{"compound": "vacuum-separated ZrO2 (211) slab containing 5 cation planes and constructed from the antipolar orthorhombic structure (space group Pbca)", "system": "pristine surface, indexed using lattice parameters 10.1, 5.3 and 5.1 Å", "method": "r2SCAN+rVV10", "remark": "not checked against measurements", "ECoN in cation layer 1 from the surface (mean of both sides)": 5.7, "ECoN in cation layer 2 from the surface (mean of both sides)": 6.8, "ECoN in cation layer 3 from the surface (mean of both sides)": 6.8}